clean Ir(111), Si atom (in C3H9Si; bonded to 3 C, and to Ir of the surface) of the adsorbed product of the step SiHMe3 → SiMe3* + H*, coverage 0.98 per nm²
functional: PBEsol ΔSCF on r²SCAN+rVV10 geometries
remark: not checked against measurements; the product may have lower forms
core-level Si 2p3/2 binding-energy shift (relative to Si bonded to H and 3 C in gaseous SiHMe3, after adding the adsorbate-free surface's work function): -1.46 eV

Hf₀.₅Zr₀.₅O₂ in the polar orthorhombic Pca2_1 structure with La replacing 6.25% and Sc replacing 6.25% of the cations, charge-balanced by vacancies on 3.12% of the O sites, stress-free, one quasi-random Hf14Zr14La2Sc2O62 cell, uniform polarization reversal with oxygen crossing the cation planes, through Pbcm
functional: r²SCAN+rVV10
remark: the polar phase is strongly distorted
mean anion displacement between the two polarization states, relative to the cations: 0.788 Å
mean effective charge of an anion over its switching displacement: -2.00 e

La₂Pd₂Pb (P4/mbm, tetragonal), r2SCAN structure
functional: DFT (PBEsol)
G/A (ballistic) across (001): 0.393 ×10¹⁵ S/m²
G/A (ballistic) across (100): 0.356 ×10¹⁵ S/m²
G/A (ballistic) across (110): 0.367 ×10¹⁵ S/m²
G/A (ballistic) across (101): 0.407 ×10¹⁵ S/m²
G/A (ballistic) across (111): 0.411 ×10¹⁵ S/m²

0.5 ML O(3-fold hollow)/Mo(110)-(2×1), O atom (bonded to H and C; donating an H bond to O) of intact adsorbed tBuCOOH, coverage 0.89 per nm²
functional: PBEsol ΔSCF on r²SCAN+rVV10 geometries
remark: its lab check passed, but had no case like this
BE(O 1s) relative to the Fermi edge with single-line experimental calibration: 533.17 eV

the gas-phase reaction SnCl3(O2CH) → SnHCl3 + CO2
functional: r²SCAN-D4//PBE0-D3(BJ)
remark: not checked against measurements
298 K reaction enthalpy: 20.4 kJ/mol

gas-phase reaction WO2Br2 + H2 → WO2HBr + HBr
functional: transition-state theory on PBE0-D3(BJ)
remark: not checked against measurements
log10(k′/s⁻¹), with k′ the pseudo-first-order rate constant at 100 Pa co-reactant and 200 °C: -10.8
log10(k′/s⁻¹), with k′ the pseudo-first-order rate constant at 100 Pa co-reactant and 300 °C: -8.2
log10(k′/s⁻¹), with k′ the pseudo-first-order rate constant at 100 Pa co-reactant and 400 °C: -6.4

β-Si₃N₄(0001) with a mixed termination of 6.0 NH and 6.0 F per nm², etch step (*N)2SiF2 + HF(g) → (*N)SiF3 + *NH (HF breaking the Si-N back bond; once the site has reacted with 1 HF; the site also has a dative bond to *NH2), 1.50 nm² cell
functional: r²SCAN+rVV10
ZPE(TS) − ZPE(separated reactants): 0.00 eV

PH3 adsorbed on amorphous Al2O3 with 7.2 OH per nm², coverage 0.90 per nm², intact
functional: r²SCAN+rVV10
remark: one small patch, and a learned potential made the glass; the surface is metastable, as it has a lower form
net charge of the adsorbed species by Bader partitioning: 0.04 e
E_vac(after adsorption) − E_vac(before adsorption): -0.50 eV

one added water molecule (whole or as two hydroxyls) in amorphous Ga-Zn oxide (Ga:Zn = 1:1), at a site beside a void where it rests at charge 0 as two hydroxyls, with O bonded to Ga at 1.88 Å, Ga at 1.98 Å, and O bonded to Ga at 2.00 Å, Ga at 2.14 Å, Ga at 2.20 Å, Fermi level at the conduction band minimum, against water vapour
functional: HSE06 (relaxed in HSE06)
remark: a learned potential made the glass; not checked against measurements, and a related check on crystals missed; without dispersion; one site in one model
E^f (q = 0): -0.27 eV

amorphous InGaZnO4 of low density (5.24 g/cm³), O atom (bonded to 1 In and 3 Zn at 1.91 to 2.25 Å), defect-free, quenched sample 2
functional: r²SCAN with semicore states
remark: such values missed their lab check; a learned potential made the glass
C_Q (e²qQ/h) of ¹⁷O: 2.10 MHz

gaseous MgH(OMe), name: hydrido(methoxo)magnesium
functional: binary-encounter-Bethe (BEB) theory on Hartree-Fock orbitals with an ωB97M-V threshold
remark: not checked against measurements
peak value of the total electron ionisation cross-section Q_ion: 8.58 Å²
electron kinetic energy at the ionisation cross-section peak (E_peak): 65 eV

N adatom on Ru(0001) already carrying 3.9 CN species/nm², 1.02 nm² cell
functional: optB88-vdW//rev-vdW-DF2
remark: the same calculation in rev-vdW-DF2 missed its lab check on clean surfaces
formation energy relative to NH₃(g) and H₂(g): 0.05 eV
change in E_ads with respect to the pristine surface (positive = less strongly bound): 0.43 eV

surface reaction Ta(NH₂)F₄(a) → Ta(NH)F₄(a) + H(a) on the N termination of ε-TaN(101̄1)
functional: RPBE//rev-vdW-DF2
activation barrier relative to the adsorbed reactant: 1.83 eV

NiSi(010) slab with one O atom substituted at the Ni site 1.6 Å below its Ni/Si-terminated surface, axes b < a < c, O relaxes off the site
functional: r²SCAN+rVV10 on rescaled rev-vdW-DF2 geometries
remark: the same calculation in rev-vdW-DF2 missed its lab check on pure metals
substitutional defect formation energy E_f (μ_O from gas-phase H₂O minus H₂, μ_Ni from the ferromagnetic elemental solid): 0.12 eV
E_segr from a like site at 5.0 Å depth to this site (negative if exothermic): -2.23 eV

the gas-phase ligand exchange Si(CH3)4 + BH3 → SiH(CH3)3 + BH2CH3
functional: PBE0-D3(BJ)//ωB97X-D3(BJ)
remark: not checked against measurements
ΔH‡ (298 K, singlet path, vs. separated reactants): 34.2 kJ/mol

an isolated pair of neutral Sr and Hf atoms, lowest electronic state found, relative to the separate atoms
functional: scalar-relativistic PBE0
remark: not checked against measurements
two-body interaction energy at 0.8 Å separation: 566.2 eV
two-body interaction energy at 0.9 Å separation: 351.8 eV
two-body interaction energy at 1 Å separation: 223.7 eV